DFT results

Compound, Space group, System, Method, Remark, CBM depth below vacuum [eV]
(110) HgZnSe₂ surface, I4̄2d, 4.2-Å-thick slab, GGA-PBEsol, -, 3.94
(100) LaCoSb₂ surface, P4/nmm, 4.3-Å-thick slab, WC, -, 4.02
(110) Rb₃CoH₆ surface, Fm3̄m, 11.9-Å-thick slab, r2SCAN+rVV10, -, 1.23
(100) In₃Al₂Sb₅ surface, Imm2, 9.0-Å-thick slab, HSE, -, 3.77
Sb₄SSeTe₄, Cm, "two-dimensional (2D) nanosheet, number of layers: 1", DFT-LDA, doubtful, 4.34
(001) BiGaO₃ surface, Pcca, 9.9-Å-thick slab, HSE, -, 2.26
Mg2ZnTe3, Cc, "(010) surface, 20.1 Å film", TPSS, -, 3.38
(112̄0) ZnAl₄As₄Se surface, R3m, 8.0-Å-thick slab, GGA-PBEsol, -, 4.24
(100) Ba₃GeO surface, Pnma, 7.5-Å-thick slab, r²SCAN, -, 1.54
(100) CdZn₂S₃ surface, Imm2, 3.9-Å-thick slab, HSE, -, 3.15
Bi2SeO6, Ccce, "(110) surface, 5.3 Å film", GGA-PBEsol, -, 3.45
(100) MgCd₄S₃Te₂ surface, I4̄m2, 6.5-Å-thick slab, HSE, -, 3.70
GeAs₂Te₄, R3̄m, "two-dimensional (2D) nanosheet, 2 ML", r2SCAN+rVV10, -, 4.32
(112̄0) Li₂YO₆I surface, R3̄, 7.7-Å-thick slab, HSE, -, 4.63
InSiS3, C2/m, "sheet, 2 layers", DFT-LDA, -, 4.74
Rb2Cd2SSe2, C2/m, "(110) surface, 12.2 Å film", r²SCAN, -, 2.07
(100) BeCd₃S₄ surface, I4̄2m, 8.4-Å-thick slab, HSE, -, 5.09
In2BSb3, I-4m2, "(100) surface, 4.2 Å film", GGA-PBEsol, -, 4.16
WMoS₂Te₂, P2/m, "two-dimensional (2D) nanosheet, 3 ML", HISS, doubtful, 3.27
(100) In₄GaAs₂Sb₃ surface, Imm2, 4.4-Å-thick slab, DFT-LDA, -, 4.14
(010) AgTeI surface, C2/m, 4.2-Å-thick slab, r²SCAN, -, 4.99
Li4OBr2, I4/mmm, "(100) surface, 7.8 Å film", r²SCAN, -, 1.39
Tb2O2Te, I4/mmm, "(101) surface, 3.7 Å film", HSE03, doubtful: this k-mesh is coarse for a metal, 1.56
(010) TlF surface, Pmmn, 8.9-Å-thick slab, HSE, -, 2.09